First-principles data

ωB97M-V/C-PCM//B3LYP-D4 run on aqueous H2O2–HCl oxidation of the Si–H bond of SiH2(GeH3)–H as a molecular model of SiGe, 3 further explicit waters, etchant at 1 mol/L, its parts already together, one-step oxidation (remark: this method missed its lab check; probably too high, as this functional overestimates saddles with a long O-O bond) finished: ΔG‡ relative to separated reactants for Si-O bond formation, H-O bond formation, Si-H bond breaking, O-O bond breaking and H transfer, 25 °C = 144.1 kJ/mol
ωB97M-V/SMD//B3LYP-D4 run on oxidation of the Ge–Ge bond in the Ge model cluster GeH2(GeH3)-GeH3 by aqueous H2O2, 3 further explicit waters, etchant at 1 mol/L, one-step oxidation (remark: this method missed its lab check) finished: Gibbs energy of the transition state relative to the separated reactants (2 Ge-O bonds form, Ge-Ge breaks and O-O breaks, 25 °C) = 177.0 kJ/mol